First-principles data

Compound & Space group & Theory & Result \\
\hline
Na2CuF4 & P21/c & r2SCAN & root-mean-square displacement of Na along one axis at 298 K 0.118 Å; root-mean-square displacement of Cu along one axis at 298 K 0.094 Å; root-mean-square displacement of F along one axis at 298 K 0.113 Å \\
Zn2PdO4 & P4122 & r2SCAN & root-mean-square displacement of Zn along one axis at 298 K 0.077 Å; root-mean-square displacement of Pd along one axis at 298 K 0.054 Å; root-mean-square displacement of O along one axis at 298 K 0.073 Å \\
Sr3UZr2N6 & C2/m & r2SCAN & root-mean-square displacement of Sr along one axis at 298 K 0.069 Å; root-mean-square displacement of U along one axis at 298 K 0.051 Å; root-mean-square displacement of Zr along one axis at 298 K 0.063 Å; root-mean-square displacement of N along one axis at 298 K 0.074 Å \\
SrMg$_2$(AsO$_4$)$_2$ & P-1 & r2SCAN & root-mean-square displacement of Sr along one axis at 298 K 0.092 Å; root-mean-square displacement of Mg along one axis at 298 K 0.086 Å; root-mean-square displacement of As along one axis at 298 K 0.072 Å; root-mean-square displacement of O along one axis at 298 K 0.095 Å \\